First-principles data

At the DFT-HSE06 level, Na3TaSe4 (space group I-43m) shows a calculated E_g (direct) of 2.44 eV.

At the r2SCAN+rVV10 level, ordered Rb₀.₅Li₀.₅SbO₃ (space group P6₃/mcm) shows a volume per atom of 16 A^3/atom.

At the DFT-PBE level, beta-BaCu₄S₃ shows a crystal density of 5.53 g/cm³, a signed distance to the hull of all other phases (positive above) of -3 meV/atom, a cohesion energy of 3.80 eV atom⁻¹ and a D(E_F) of 0.01 per eV per atom.

At the DFT-r2SCAN level, Ni₂(BO₃)(CO₃) (space group P2/c) shows a crystal density of 4.59 g/cm³, a cohesion energy of 5.59 eV atom⁻¹ and a D(E_F) of 0.11 per eV per atom.